| formula | case | theory | remark | result |
|---|---|---|---|---|
| V_O defect in the interface region of a-Al2O3 on a-InGaZnO4 | 2.0 Å from interface 1 on the amorphous Al2O3 side | r²SCAN | one site in one model; one charge is only metastable; the same calculation in HSE06 missed its lab check | transition level above valence band of amorphous InGaZnO4 (+1/0) 1.56 eV |
| interstitial H near the interface of amorphous SiO2 on amorphous InGaZnO4 (model 2) | 0.2 Å into the amorphous InGaZnO4 from interface 1, bonded to 1 O at charge +1, bonded to 1 In + 1 Zn at charge -1 | TASK | one site in one model; the glass itself may hold the carrier; includes a wider rearrangement of the stack; the same calculation in HSE06 missed its lab check | transition level above valence band of amorphous InGaZnO4 (+1/-1) 2.43 eV |
| an O vacancy near the interface of amorphous HfO2 on amorphous InGaZnO4 | 0.7 Å into the amorphous InGaZnO4 from interface 1, at a site bonded to 1 Hf + 1 In + 1 Zn | TASK | one site in one model; the glass itself may hold the carrier; a nearby site is lower; a lower state of another sort isn't counted; a lower structure may be missing; the same calculation in HSE06 missed its lab check | transition level above valence band of amorphous InGaZnO4 (+2/0) 1.67 eV |